According to r2SCAN with HSE06 band edges, Cu on Ba's site in BaCu6Ge2S8 (Pbcm) has a (0/-1) acceptor level above the valence band of 0.09 eV, a (0/-1) acceptor level below the conduction band of 2.00 eV, a (-1/-3) transition level above the valence band of 1.95 eV and a (-1/-3) transition level below the conduction band of 0.14 eV.
At the r2SCAN+rVV10 with HSE06 band edges level, a Cd monovacancy in Cd2MgSSe2 (Cmc21, No. 36) shows a (-1/-2) double acceptor level above the valence band of 1.44 eV and a (-1/-2) double acceptor level below the conduction band of 1.02 eV.
According to r2SCAN+rVV10 with HSE06 band edges, an Ag monovacancy in Ag2BeSe4Sn (I-42m, No. 121) has a (0/-1) acceptor level above the valence band of 0.05 eV and a (0/-1) acceptor level below the conduction band of 0.67 eV.
According to DFT-HSE06, As on Ge's site in Ge4Se3S (P-1) (site 2i at 0.24 0.87 0.38) has a (+1/-1) transition level above the valence band of 0.92 eV and a (+1/-1) transition level below the conduction band of 0.54 eV.
At the r2SCAN with HSE06 band edges level, a B monovacancy in B2CaGeO6 (R-3, No. 148) shows a (-2/-3) triple acceptor level above the valence band of 4.03 eV and a (-2/-3) triple acceptor level below the conduction band of 2.67 eV.
At the DD-RSH-CAM level, a Se monovacancy in Ge2Sb2Se5 (P-3m1, No. 164) (2d site at (1/3, 2/3, 0.41)) (remark: further charges may be stable) shows a (+2/+1) double donor level above the valence band of 0.31 eV, a (+2/+1) double donor level below the conduction band of 0.00 eV, a (+1/0) donor level above the valence band of 0.31 eV and a (+1/0) donor level below the conduction band of 0.00 eV.
At the r2SCAN+rVV10 with HSE06 band edges level, N replacing Te in defect chalcopyrite Al2CdTe4 (remark: further charges may be stable) shows a (0/-1) acceptor level above the valence band of 0.52 eV and a (0/-1) acceptor level below the conduction band of 2.05 eV.
According to DD-RSH-CAM, Ga on N's site in ScGa7N8 (Cm) (site 2a at 0.69 0 0.0) (remark: further charges may be stable) has a (+4/+1) transition level above the valence band of 2.01 eV, a (+4/+1) transition level below the conduction band of 1.75 eV, a (+1/0) donor level above the valence band of 2.33 eV, a (+1/0) donor level below the conduction band of 1.43 eV, a (0/-1) acceptor level above the valence band of 3.06 eV and a (0/-1) acceptor level below the conduction band of 0.71 eV.
According to DFT-HSE06, interstitial H in Y4GeTe4 (C2/m) has a (+1/0) donor level above the valence band of 0.17 eV and a (+1/0) donor level below the conduction band of 0.00 eV.
At the r2SCAN with HSE06 band edges level, Li at an interstitial site in cubic Ca2Ge shows a (+1/0) donor level above the valence band of 1.01 eV and a (+1/0) donor level below the conduction band of 0.02 eV.
At the DFT-HSE06 level, H at an interstitial site in CdMgTe2 (P3m1, No. 156) shows a (+1/-1) transition level above the valence band of 1.23 eV and a (+1/-1) transition level below the conduction band of 1.00 eV.
According to r2SCAN+rVV10 with HSE06 band edges, H at an interstitial site in GePdS3 (C2/m, No. 12) has a (+1/-1) transition level above the valence band of 1.89 eV and a (+1/-1) transition level below the conduction band of 0.34 eV.
At the PBE0 level, Sn replacing Hf in monoclinic HfO2 shows a (+1/0) donor level above the valence band of 0.54 eV and a (0/-2) transition level above the valence band of 4.94 eV.
At the DD-RSH-CAM level, a Nb interstitial in scheelite-type DyNbO4 (remark: 4f levels left out) shows a (+1/0) donor level above the valence band of 5.04 eV, a (+1/0) donor level below the conduction band of 1.58 eV, a (0/-1) acceptor level above the valence band of 5.29 eV and a (0/-1) acceptor level below the conduction band of 1.33 eV.
At the r2SCAN+rVV10 with HSE06 band edges level, F replacing S in 3R-MoSSe shows a (+1/0) donor level above the valence band of 0.78 eV, a (+1/0) donor level below the conduction band of 0.59 eV, a (0/-1) acceptor level above the valence band of 1.28 eV and a (0/-1) acceptor level below the conduction band of 0.09 eV.
At the DD-RSH-CAM level, an As monovacancy in As2InK2Li (Cmce, No. 64) (crystallographic site 8f, atomic coordinates (0, 0.1, 0.23)) (remark: further charges may be stable) shows a (+2/+1) double donor level above the valence band of 0.11 eV, a (+2/+1) double donor level below the conduction band of 1.61 eV, a (+1/0) donor level above the valence band of 1.36 eV, a (+1/0) donor level below the conduction band of 0.36 eV, a (0/-1) acceptor level above the valence band of 1.51 eV and a (0/-1) acceptor level below the conduction band of 0.21 eV.